Calculated properties

crystal	theory	remark	log10(k_rev/s⁻¹) at 300 °C, per site at unit coverages
surface reaction Mo(C2H5)Cl3_ads → MoCl3_ads + C2H5_ads over Mo(110)	harmonic transition-state theory on rev-vdW-DF2	this method missed its lab check on barriers; only an estimate, as no saddle converged	13.1
H-transfer step from adsorbed SiH4 to the Ru(10-15) surface, SiH4* → SiH3* + H*	harmonic transition-state theory on r2SCAN+rVV10//rev-vdW-DF2	the same calculation in rev-vdW-DF2 missed its lab check on barriers; it probably has a faster way to split; no saddle, as the path falls straight to the products; a reactant or product has no intact minimum	10.3
SiHBr3* → SiHBr2* + Br* on the Si-terminated (10-11) surface of hexagonal MoSi2	harmonic transition-state theory on rev-vdW-DF2	this method missed its lab check on barriers; the surface itself rearranges; the saddle is mainly another motion than the bond's breaking; further bonds break past the saddle	0.2